Simulation summary

Y3CaRb3Te7 [R3m, #160] | r2SCAN+rVV10 (remark: the crystal is unstable) | energy change ΔE on separating out solid tellurium: 3.09 eV per Te atom